Computed values

DFT (PBEsol) run on YRu3SnSi in P-6m2 finished: total magnetic moment per atom = 0.06 μB per atom